DFT results

We ran PBE+SOC on BaPd₂CTe [#99] and found that its density of states within about 0.2 eV of the Fermi level is 0.414 states/eV per atom. When CdCoO₂ [#123] is calculated with PBE (remark: not the ground state), the density of states within about 0.2 eV of the Fermi level is 0.998 states/eV per atom, the mean Fermi velocity is 1.103 10⁵ m/s, the spin polarisation near the Fermi level is -96.92 % and the largest spin moment on one atom is 2.600 μB.